According to r2SCAN + spin-orbit coupling, CaZrO3 (Cmcm) has a SOC-induced valence-band spin splitting of 0.00 meV, a k-linear spin-splitting coefficient of the valence band of 0.00 eV Å, a spin splitting ΔCB of 0.00 meV and a spin-splitting strength α in the conduction band of 0.00 eV Å.
According to r2SCAN + spin-orbit coupling, AgHgBr3 (Cmc21) has a SOC-induced valence-band spin splitting of 7 meV, a k-linear spin-splitting coefficient of the valence band of 0.09 eV Å and a spin splitting ΔCB of 0.00 meV.
According to r2SCAN + spin-orbit coupling, Tl2MgHfO6 (R3) has a SOC-induced valence-band spin splitting of 19 meV, a k-linear spin-splitting coefficient of the valence band of 0.13 eV Å, a spin splitting ΔCB of 0.00 meV and a spin-splitting strength α in the conduction band of 0.09 eV Å.
At the r2SCAN + spin-orbit coupling level, Ba8PN3Br4 (R-3m) shows a SOC-induced valence-band spin splitting of 0.00 meV, a k-linear spin-splitting coefficient of the valence band of 0.00 eV Å, a spin splitting ΔCB of 0.00 meV and a spin-splitting strength α in the conduction band of 0.00 eV Å.
According to r2SCAN + spin-orbit coupling, FrAs2 (C2/m) has a SOC-induced valence-band spin splitting of 0.00 meV, a k-linear spin-splitting coefficient of the valence band of 0.00 eV Å, a spin splitting ΔCB of 0.00 meV and a spin-splitting strength α in the conduction band of 0.00 eV Å.
According to r2SCAN + spin-orbit coupling, Fr2NaAs (P63/mmc) has a SOC-induced valence-band spin splitting of 0.00 meV, a k-linear spin-splitting coefficient of the valence band of 0.00 eV Å, a spin splitting ΔCB of 0.00 meV and a spin-splitting strength α in the conduction band of 0.00 eV Å.
At the r2SCAN + spin-orbit coupling level, Na2LiGaI4 (P2/m) shows a SOC-induced valence-band spin splitting of 0.00 meV, a k-linear spin-splitting coefficient of the valence band of 0.00 eV Å, a spin splitting ΔCB of 0.00 meV and a spin-splitting strength α in the conduction band of 0.00 eV Å.
According to r2SCAN + spin-orbit coupling, Na4OIBr (I4mm) has a SOC-induced valence-band spin splitting of 0.00 meV and a spin splitting ΔCB of 0.00 meV.
At the r2SCAN + spin-orbit coupling level, NaInSiS4 (Cmcm) shows a SOC-induced valence-band spin splitting of 0.00 meV, a k-linear spin-splitting coefficient of the valence band of 0.00 eV Å, a spin splitting ΔCB of 0.00 meV and a spin-splitting strength α in the conduction band of 0.00 eV Å.
According to r2SCAN + spin-orbit coupling, K5AtO6 (C2/m) has a SOC-induced valence-band spin splitting of 0.00 meV, a k-linear spin-splitting coefficient of the valence band of 0.00 eV Å, a spin splitting ΔCB of 0.00 meV and a spin-splitting strength α in the conduction band of 0.00 eV Å.
According to r2SCAN + spin-orbit coupling, AgCoS2 (R-3m) has a SOC-induced valence-band spin splitting of 0.00 meV, a k-linear spin-splitting coefficient of the valence band of 0.00 eV Å, a spin splitting ΔCB of 0.00 meV and a spin-splitting strength α in the conduction band of 0.00 eV Å.
According to r2SCAN + spin-orbit coupling, BaSrIn2Cl6 (R3) has a SOC-induced valence-band spin splitting of 6 meV, a spin splitting ΔCB of 36 meV and a spin-splitting strength α in the conduction band of 0.27 eV Å.
According to r2SCAN + spin-orbit coupling, CsLi2ICl2 (P21/m) has a SOC-induced valence-band spin splitting of 0.00 meV, a k-linear spin-splitting coefficient of the valence band of 0.00 eV Å, a spin splitting ΔCB of 0.00 meV and a spin-splitting strength α in the conduction band of 0.00 eV Å.
According to r2SCAN + spin-orbit coupling, KNa2RhF6 (P21/c) has a SOC-induced valence-band spin splitting of 0.00 meV, a k-linear spin-splitting coefficient of the valence band of 0.00 eV Å, a spin splitting ΔCB of 0.00 meV and a spin-splitting strength α in the conduction band of 0.00 eV Å.
According to r2SCAN + spin-orbit coupling, NaGaSi2O6 (C2/c) has a SOC-induced valence-band spin splitting of 0.00 meV, a k-linear spin-splitting coefficient of the valence band of 0.00 eV Å, a spin splitting ΔCB of 0.00 meV and a spin-splitting strength α in the conduction band of 0.00 eV Å.
According to r2SCAN + spin-orbit coupling, SrLa2Se4 (Fd-3m) has a SOC-induced valence-band spin splitting of 0.00 meV, a k-linear spin-splitting coefficient of the valence band of 0.00 eV Å, a spin splitting ΔCB of 0.00 meV and a spin-splitting strength α in the conduction band of 0.00 eV Å.
At the r2SCAN + spin-orbit coupling level, Cs2SF6 (P-3m1) shows a SOC-induced valence-band spin splitting of 0.00 meV, a k-linear spin-splitting coefficient of the valence band of 0.00 eV Å, a spin splitting ΔCB of 0.00 meV and a spin-splitting strength α in the conduction band of 0.00 eV Å.
At the r2SCAN + spin-orbit coupling level, C9H10ClN3O (P-1) shows a SOC-induced valence-band spin splitting of 0.00 meV, a k-linear spin-splitting coefficient of the valence band of 0.00 eV Å, a spin splitting ΔCB of 0.00 meV and a spin-splitting strength α in the conduction band of 0.00 eV Å.
At the r2SCAN + spin-orbit coupling level, Cs2GaH5 (I4mm) shows a SOC-induced valence-band spin splitting of 0.00 meV, a spin splitting ΔCB of 0.00 meV and a spin-splitting strength α in the conduction band of 0.10 eV Å.
According to r2SCAN + spin-orbit coupling, LaHIBr (R3m) has a SOC-induced valence-band spin splitting of 250 meV, a spin splitting ΔCB of 0.00 meV and a spin-splitting strength α in the conduction band of 0.07 eV Å.
At the r2SCAN + spin-orbit coupling level, Na5BiO5 (C2/m) shows a SOC-induced valence-band spin splitting of 0.00 meV, a k-linear spin-splitting coefficient of the valence band of 0.00 eV Å, a spin splitting ΔCB of 0.00 meV and a spin-splitting strength α in the conduction band of 0.00 eV Å.
According to r2SCAN + spin-orbit coupling, SnS (P-1) has a SOC-induced valence-band spin splitting of 0.00 meV, a k-linear spin-splitting coefficient of the valence band of 0.00 eV Å, a spin splitting ΔCB of 0.00 meV and a spin-splitting strength α in the conduction band of 0.00 eV Å.
According to r2SCAN + spin-orbit coupling, MgSe (I4/m) has a SOC-induced valence-band spin splitting of 0.00 meV, a k-linear spin-splitting coefficient of the valence band of 0.00 eV Å, a spin splitting ΔCB of 0.00 meV and a spin-splitting strength α in the conduction band of 0.00 eV Å.
At the r2SCAN + spin-orbit coupling level, Ba2Ag2SeSF2 (P4mm) shows a SOC-induced valence-band spin splitting of 0.00 meV, a spin splitting ΔCB of 0.00 meV and a spin-splitting strength α in the conduction band of 0.09 eV Å.